Task: estimate the r²SCAN+rVV10 result for a surface Ge atom (bonded to 2 Ge, and to 2 O of the adsorbate; 3.6 Å below the adsorbate-free surface's top heavy atom) beside reacted RuO4 (inserted into a surface bond) on chlorine-passivated Ge(100)-2×1 surface with a single Cl on every dimer atom (adsorbed at a surface density of 0.78 × 10¹⁴ per cm²) (remark: other products may be lower).
Answer: d<sub>min</sub>(Ge–Ge) 2.38 angstrom, length of the longest germanium–germanium bond 2.50 angstrom, smallest r(Ge–O) to the adsorbed species 1.81 angstrom and largest Ge(surface)–O(adsorbate) bond distance 1.86 angstrom